Computed values

1. theta-Al₂O₃, V_Al defect, charge 0, spin 3/2, on the Al site with 4 O at a mean 1.77 Å, about C2 symmetry, nucleus: Al with 6 O at 1.82 to 1.95 Å, part of the defect, 3.58 Å from the atom with the most spin: r²SCAN on HSE06 geometries (remark: the ground state is unsure; the isotropic part lacks core polarization) ²⁷Al Fermi contact coupling A_iso -7.35 MHz, axial part b of the aluminum-27 hyperfine interaction (A∥ = A_iso + 2b) 0.30 MHz
2. wurtzite AlN, Alᵢ defect, charge +2, spin 1/2, about C3v symmetry, nucleus: Al with 3 N at 1.83 Å and 6 Al at 2.41 Å, part of the defect and with the most spin: DD-PBE0 on HSE06 geometries (remark: this charge is never the stable one; the isotropic part lacks core polarization) ²⁷Al Fermi contact coupling A_iso 1028 MHz, axial part b of the aluminum-27 hyperfine interaction (A∥ = A_iso + 2b) 48.3 MHz